Simulation summary

An inhibitor layer of methoxytrimethylsilane (bound by SiMe3(OMe) + H* → SiC3H9* + CH4O) on methylated amorphous SiO2 with 2.8 Si-CH3/nm² and 1.4 OH/nm² (model of SiOCH) (surface cell area 1.45 nm²) was studied in HSE06-D3(BJ)//r2SCAN+rVV10 (remark: r2SCAN+rVV10 missed its lab check on layers' densities and losses; another form might fill its gaps; one patch of a glass that a learned potential made; the slab may have a lower form; this layer may not form), where its reaction energy per newly adsorbed molecule as the surface density rises from 0 to 0.7 molecules/nm² equals -0.59 eV and its reaction energy per newly adsorbed molecule as the surface density rises from 0.7 to 1.4 molecules/nm² equals 0.71 eV.
Within rev-vdW-DF2, an ordered monolayer of the aminosilane C14H16F17NSi (O-H* + R-SiMe2(NMe2) → O-SiMe2R* + HNMe2, R = 1H,1H,2H,2H-perfluorodecyl) on hydroxylated α-Al2O3(0001), with 15.3 bridging OH per nm² (remark: not checked against measurements; a small difference, which magnifies errors) is found to have an incremental reaction energy per added molecule (2.04 → 2.56 nm⁻², negative if exothermic) of -0.7 eV and an incremental reaction energy per added molecule (2.56 → 3.41 nm⁻², negative if exothermic) of 6.2 eV.
An inhibitor layer of acetic acid (bound by AcOH → C2H3O2* + ½ H2) on bare (111) face of copper (surface cell area 1.48 nm²) was studied in rev-vdW-DF2//r2SCAN+rVV10 (remark: r2SCAN+rVV10 missed its lab check on layers' densities and losses), where its reaction energy per newly adsorbed molecule as the surface density rises from 0 to 0.7 molecules/nm² equals -0.52 eV, its reaction energy per newly adsorbed molecule as the surface density rises from 0.7 to 1.3 molecules/nm² equals -0.59 eV, its reaction energy per newly adsorbed molecule as the surface density rises from 1.3 to 2 molecules/nm² equals -0.64 eV, its reaction energy per newly adsorbed molecule as the surface density rises from 2 to 2.7 molecules/nm² equals -0.53 eV, its reaction energy per newly adsorbed molecule as the surface density rises from 2.7 to 4 molecules/nm² equals -0.63 eV and its reaction energy per newly adsorbed molecule as the surface density rises from 4 to 4.7 molecules/nm² equals -0.54 eV.
Within optB88-vdW on rev-vdW-DF2 geometries, an ordered monolayer of the alkyne C14H26 (R-C≡CH → RCC* + ½ H2, R = dodecyl) on W(110) (clean surface) (remark: not checked against measurements; a small difference, which magnifies errors) is found to have an incremental reaction energy per added molecule (3.54 → 4.04 nm⁻², negative if exothermic) of -3.9 eV and an incremental reaction energy per added molecule (4.04 → 4.72 nm⁻², negative if exothermic) of -4.7 eV.
Within r2SCAN+rVV10 on rev-vdW-DF2 geometries, an ordered monolayer of the carboxylic acid C12H22O2 (R-COOH → RCOO* + H*, R = undec-10-enyl, H* on a surface anion) on bare (111)-oriented Cu2O surface (remark: not checked against measurements; a non-stoichiometric surface may be more stable; a small difference, which magnifies errors; at one density or more, not every molecule is bonded to the surface; at one density or more, protons moved, so the layer isn't quite the equation's product; at one density or more, includes a rearrangement of the surface) is found to have an incremental reaction energy per added molecule (3.23 → 4.84 nm⁻², negative if exothermic) of -1.9 eV.
Within r2SCAN+rVV10, an inhibitor layer of pyridine (bound by pyridine → C5H4N* + ½ H2) on clean (100)-oriented TiN surface (surface cell area 1.78 nm²) (remark: this method missed its lab check on layers' densities and losses; its electronic state is in doubt) is found to have a reaction energy per newly adsorbed molecule as the surface density rises from 0 to 0.6 molecules/nm² of -0.80 eV, a reaction energy per newly adsorbed molecule as the surface density rises from 0.6 to 1.1 molecules/nm² of -0.87 eV, a reaction energy per newly adsorbed molecule as the surface density rises from 1.1 to 1.7 molecules/nm² of -0.84 eV, a reaction energy per newly adsorbed molecule as the surface density rises from 1.7 to 2.2 molecules/nm² of -0.87 eV, a reaction energy per newly adsorbed molecule as the surface density rises from 2.2 to 2.8 molecules/nm² of -0.84 eV and a reaction energy per newly adsorbed molecule as the surface density rises from 2.8 to 3.4 molecules/nm² of -0.87 eV.
Within optB88-vdW//r2SCAN+rVV10, an inhibitor layer of aniline (bound by aniline → C6H6N* + ½ H2) on bare (0001) face of ruthenium (surface cell area 1.57 nm²) (remark: r2SCAN+rVV10 missed its lab check on layers' densities and losses) is found to have a reaction energy per newly adsorbed molecule as the surface density rises from 0 to 0.6 molecules/nm² of -2.26 eV, a reaction energy per newly adsorbed molecule as the surface density rises from 0.6 to 1.3 molecules/nm² of -2.19 eV, a reaction energy per newly adsorbed molecule as the surface density rises from 1.3 to 1.9 molecules/nm² of -1.85 eV and a reaction energy per newly adsorbed molecule as the surface density rises from 1.9 to 2.5 molecules/nm² of -0.76 eV.
Within optB88-vdW on rev-vdW-DF2 geometries, an ordered monolayer of the alcohol C10H5F17O (R-OH → RO* + H*, R = 1H,1H,2H,2H-perfluorodecyl, H* on a surface anion) on bare monoclinic HfO2(-111) (remark: not checked against measurements; a small difference, which magnifies errors; at one density or more, protons moved, so the layer isn't quite the equation's product) is found to have an incremental reaction energy per added molecule (2.29 → 3.44 nm⁻², negative if exothermic) of -2.3 eV.
An ordered monolayer of the phosphonic acid C10H6F17O3P (R-PO(OH)2 → RPO3* + H2, R = 1H,1H,2H,2H-perfluorodecyl) on Mo(110) (clean surface) was studied in BEEF-vdW on rev-vdW-DF2 geometries (remark: not checked against measurements; a small difference, which magnifies errors), where its incremental reaction energy per added molecule (2.38 → 2.86 nm⁻², negative if exothermic) equals -3.7 eV and its incremental reaction energy per added molecule (2.86 → 3.58 nm⁻², negative if exothermic) equals -4.2 eV.
An ordered monolayer of the silanetriol C12H28O3Si (O-H* + R-Si(OH)3 → O-Si(OH)2R* + H2O, R = dodecyl) on 4H-SiC(0001), with one OH on each top Si atom was studied in rev-vdW-DF2 (remark: not checked against measurements; on the hexagonally stacked one of this polytype's two terraces; the silanes aren't cross-linked; a small difference, which magnifies errors), where its incremental reaction energy per added molecule (3.49 → 4.07 nm⁻², negative if exothermic) equals -1.4 eV and its incremental reaction energy per added molecule (4.07 → 4.88 nm⁻², negative if exothermic) equals 2.0 eV.
An ordered monolayer of the phosphonic acid C6H7O3P (R-PO(OH)2 → RPO3H* + H*, R = phenyl, H* on a surface anion) on unmodified WO3(001) in the monoclinic phase was studied in r2SCAN+rVV10 on rev-vdW-DF2 geometries (remark: not checked against measurements; a small difference, which magnifies errors; at one density or more, protons moved, so the layer isn't quite the equation's product), where its incremental reaction energy per added molecule (1.84 → 3.69 nm⁻², negative if exothermic) equals -2.4 eV.
An inhibitor layer of dichlorodimethylsilane (bound by SiMe2Cl2 + H* → SiC2H6Cl* + HCl) on amorphous Si3N4 with surface densities of 4.3 NH2 and 4.3 NH per nm² (surface cell area 1.16 nm²) was studied in ωB97M-V//r2SCAN+rVV10 (remark: r2SCAN+rVV10 missed its lab check on layers' densities and losses; one patch of a glass that a learned potential made; the slab has a lower form), where its reaction energy per newly adsorbed molecule as the surface density rises from 0 to 0.9 molecules/nm² equals -0.32 eV, its reaction energy per newly adsorbed molecule as the surface density rises from 0.9 to 1.7 molecules/nm² equals -0.10 eV, its reaction energy per newly adsorbed molecule as the surface density rises from 1.7 to 2.6 molecules/nm² equals 0.03 eV and its reaction energy per newly adsorbed molecule as the surface density rises from 2.6 to 3.4 molecules/nm² equals 0.70 eV.